a single Ru adatom on Cu(100) with Ga in a quarter of its top layer was studied in r2SCAN+rVV10 (remark: not checked against measurements; the added element's arrangement is assumed), where its Ed (hopping, easiest direction) equals 0.878 eV and its Ea for exchange with a surface atom equals 0.595 eV.